Computed values

the gas-phase dissociation MoO2(NH2) → MoO(NH2) + O
functional: B2GP-PLYP-D3(BJ)//ωB97X-D3(BJ)
remark: not checked against measurements
dissociation energy at 0 K: 6.80 eV

gas-phase dissociation Ta(NtBu)(OH)2 → Ta(OH)2 + NtBu
functional: B2GP-PLYP-D3(BJ)//ωB97X-D3(BJ)
remark: not checked against measurements; a ground state's spin is unsure; spin-contaminated
dissociation energy at 0 K: 6.01 eV

F atom loss from gaseous TaHF$_{3}$ to form TaHF$_{2}$
functional: CCSD(T)//ωB97X-D3(BJ)
remark: not checked against measurements; a ground state's spin is unsure
dissociation energy at 0 K: 5.98 eV

the gas-phase dissociation SiOF2 → SiF2 + O
functional: CCSD(T)//ωB97X-D3(BJ)
remark: not checked against measurements
dissociation energy at 0 K: 5.23 eV

vapor-phase MoO(NH$_{2}$) splitting into neutral MoO and NH$_{2}$ fragments
functional: r2SCAN-D4//ωB97X-D3(BJ)
remark: not checked against measurements
dissociation energy at 0 K: 3.89 eV

vapor-phase GeCl$_{2}$(NH$_{2}$) splitting into neutral GeCl$_{2}$ and NH$_{2}$ fragments
functional: PBE0-D3(BJ)//ωB97X-D3(BJ)
remark: not checked against measurements
dissociation energy at 0 K: 1.66 eV

gas-phase dissociation BCl2(acac) → BCl2 + acac, acac: acetylacetonato
functional: ωB97M-V//ωB97X-D3(BJ)
remark: not checked against measurements
dissociation energy at 0 K: 5.83 eV

the gas-phase dissociation C2Cl4 → CCl2 + CCl2, parent molecule: tetrachloroethylene
functional: r2SCAN-D4//ωB97X-D3(BJ)
remark: not checked against measurements
dissociation energy at 0 K: 4.89 eV

gas-phase dissociation VO(OiPr)2 → V(OiPr)2 + O
functional: r2SCAN-D4//ωB97X-D3(BJ)
remark: not checked against measurements
dissociation energy at 0 K: 6.48 eV

the gas-phase dissociation MoO2Cl2(SMe2) → MoO2Cl2 + Me2S
functional: PBE0-D3(BJ)//ωB97X-D3(BJ)
remark: not checked against measurements
dissociation energy at 0 K: 0.62 eV

gas-phase dissociation WF5(OiPr) → WF4(OiPr) + F
functional: B2GP-PLYP-D3(BJ)//ωB97X-D3(BJ)
remark: not checked against measurements
dissociation energy at 0 K: 5.04 eV

O atom loss from gaseous BOCl$_{2}$ to form BCl$_{2}$
functional: PBE0-D3(BJ)//ωB97X-D3(BJ)
remark: not checked against measurements
dissociation energy at 0 K: 5.77 eV